transition-state theory on optB88-vdW//r2SCAN+rVV10 predicts that the reaction AlMe3 → AlMe2* + Me* (AlMe3 = trimethylaluminium) at a full inhibitor layer of butanethiol (bound by BuSH → C4H9S* + ½ H2; 5.7 per nm²) on clean Ru(0001) surface (1.57 nm² supercell, gas pressure 10 Pa) (remark: not checked against measurements; from a constrained structure, not a true saddle; the inhibitors move aside, over an unknown barrier; the product can fall back, so it assumes a further step that takes 1 s; the top may be a constrained point on the way into the layer; with estimated vibrations) has a log10 of the net rate per site in s⁻¹, ignoring competing reactions (150 °C) of -19.4, a log10 of the net rate per site in s⁻¹, ignoring competing reactions (250 °C) of -18.2 and a log10 of the net rate per site in s⁻¹, ignoring competing reactions (350 °C) of -17.6.

transition-state theory on r2SCAN+rVV10 predicts that the reaction O-H* + MoOF4 → O-MoOF3* + HF at a full inhibitor layer of acetic acid (bound by AcOH + OH* → C2H3O2* + H2O; 3.4 per nm²) on amorphous SiO2 with 4.1 OH per nm² (1.45 nm² cell, gas at 10 Pa) (remark: not checked against measurements; one patch of a glass that a learned potential made; the slab has a lower form; with estimated vibrations) has a log10 of the net rate per site in s⁻¹, ignoring competing reactions (250 °C) of -6.9, a log10 of the net rate per site in s⁻¹, ignoring competing reactions (400 °C) of -5.5 and a log10 of the net rate per site in s⁻¹, ignoring competing reactions (550 °C) of -4.6.

transition-state theory on ωB97M-V//r2SCAN+rVV10 predicts that the reaction O-H* + Ru(tmm)(CO)3 → O-Ru(CO)3(tmm·H)* (Ru(tmm)(CO)3 = tricarbonyl(trimethylenemethane)ruthenium) at a full inhibitor layer of (dimethylamino)trimethylsilane (bound by SiMe3(NMe2) + H* → SiC3H9* + C2H7N; 2.7 per nm²), less one molecule per cell, on amorphous Al<sub>2</sub>O<sub>3</sub> with 7.2 OH per 100 Å² of surface (1.11 nm² supercell, gas pressure 10 Pa) (remark: not checked against measurements; one patch of a glass that a learned potential made; the product can fall back, so it assumes a further step that takes 1 s; the slab has a lower form; with estimated vibrations) has a log10 of the net rate per site in s⁻¹, ignoring competing reactions (150 °C) of -9.4, a log10 of the net rate per site in s⁻¹, ignoring competing reactions (250 °C) of -8.6 and a log10 of the net rate per site in s⁻¹, ignoring competing reactions (350 °C) of -9.4.

transition-state theory on rev-vdW-DF2//r2SCAN+rVV10 predicts that the reaction Ta(NtBu)(NMe2)3 → TaC10H27N4* (in which the surface's N-Si bond parts; Ta(NtBu)(NMe2)3 = (tert-butylimido)tris(dimethylamido)tantalum) on amorphous Si3N4 with 4.3 NH2 and 4.3 NH per nm² (1.16 nm² cell, gas at 10 Pa) (remark: this method missed its lab check on sticking probabilities; crowded by its periodic images; its edge-sharing tetrahedra may be unusually reactive; one patch of a glass that a learned potential made; other bonds change too; the product can fall back, so it assumes a further step that takes 1 s; the slab has a lower form; with estimated vibrations) has a log10 of the net rate per site in s⁻¹, ignoring competing reactions (150 °C) of -8.0, a log10 of the net rate per site in s⁻¹, ignoring competing reactions (250 °C) of -7.3, a log10 of the net rate per site in s⁻¹, ignoring competing reactions (350 °C) of -6.9 and a log10 of the net rate per site in s⁻¹, ignoring competing reactions (450 °C) of -7.7.

transition-state theory on r2SCAN+rVV10 predicts that the reaction [C4H9S]* + MoO2Br2 → Br* + [C4H9S]MoO2Br at a full inhibitor layer of butanethiol (bound by BuSH → C4H9S* + ½ H2; 5.6 per nm²) on bare TiN(100) slab (1.78 nm² supercell, gas pressure 10 Pa) (remark: not checked against measurements; from a constrained structure, not a true saddle; other bonds change too; the reference layer relaxed to a lower form; the top may be a constrained point on the way into the layer; with estimated vibrations) has a log10 of the net rate per site in s⁻¹, ignoring competing reactions (250 °C) of -16.3, a log10 of the net rate per site in s⁻¹, ignoring competing reactions (400 °C) of -12.8 and a log10 of the net rate per site in s⁻¹, ignoring competing reactions (550 °C) of -10.5.

transition-state theory on HSE06-D3(BJ)//r2SCAN+rVV10 predicts that the reaction SiMe3(NEt2) → SiMe3* + NEt2* (SiMe3(NEt2) = (diethylamino)trimethylsilane) on amorphous HfO<sub>2</sub> with 6.7 OH per 100 Å² of surface (1.19 nm² supercell, gas pressure 10 Pa) (remark: r2SCAN+rVV10 missed its lab check on sticking probabilities; a product has no bond to the surface, and might desorb; one patch of a glass that a learned potential made; the product can fall back, so it assumes a further step that takes 1 s; with estimated vibrations) has a log10 of the net rate per site in s⁻¹, ignoring competing reactions (150 °C) of -10.4, a log10 of the net rate per site in s⁻¹, ignoring competing reactions (250 °C) of -10.9, a log10 of the net rate per site in s⁻¹, ignoring competing reactions (350 °C) of -11.9 and a log10 of the net rate per site in s⁻¹, ignoring competing reactions (450 °C) of -12.7.

transition-state theory on r2SCAN+rVV10 gives the reaction [C5H7O2]* + Zr(NMe2)4 → NMe2* + [C5H7O2]Zr(NMe2)3* (Zr(NMe2)4 = tetrakis(dimethylamido)zirconium) at a full inhibitor layer of acetylacetone (enol) (bound by Hacac → C5H7O2* + ½ H2; 2.7 per nm²), less one molecule per cell, on bare Cu(111) (1.48 nm² cell, gas at 10 Pa) (remark: not checked against measurements; a product has no bond to the surface, and might desorb; from a constrained structure, not a true saddle; the product can fall back, so it assumes a further step that takes 1 s; with estimated vibrations) a log10 of the net rate per site in s⁻¹, ignoring competing reactions (150 °C) of 4.1, a log10 of the net rate per site in s⁻¹, ignoring competing reactions (250 °C) of 0.7 and a log10 of the net rate per site in s⁻¹, ignoring competing reactions (350 °C) of -2.2.

transition-state theory on HSE06-D3(BJ)//r2SCAN+rVV10 predicts that the reaction MoCl5 → MoCl4* + Cl* at a full inhibitor layer of aniline (bound by aniline + OH* → C6H6N* + H2O; 2.7 per nm²) on amorphous TiO<sub>2</sub> with 4.1 OH per 100 Å² of surface (1.46 nm² supercell, gas pressure 10 Pa) (remark: not checked against measurements; its electronic state is in doubt; one patch of a glass that a learned potential made; the product can fall back, so it assumes a further step that takes 1 s; with estimated vibrations) has a log10 of the net rate per site in s⁻¹, ignoring competing reactions (250 °C) of 4.1, a log10 of the net rate per site in s⁻¹, ignoring competing reactions (400 °C) of 2.2 and a log10 of the net rate per site in s⁻¹, ignoring competing reactions (550 °C) of -0.7.